Computed values

Calculations on interstitial O near the interface of amorphous ZrO2 on amorphous Al2O3 (5.3 Å into the amorphous ZrO2 from interface 1, bonded to 3 Zr at charge +2, bonded to 3 Zr at charge -2) with HSE06 hybrid DFT (remark: one site in one model; a metastable level; the glass itself may hold the carrier; its depth differs with its charge; this method missed its lab check; includes rebonding) yield a vertical CTL (+1 → 0) referenced to the VBM of a-ZrO2 of 2.99 eV, a relaxation energy after the vertical transition from charge +1 to 0 of 2.52 eV and a ΔQ = (Σ m_i ΔR_i²)^½ between charge states +1 and 0 of 14.8 amu^½ Å.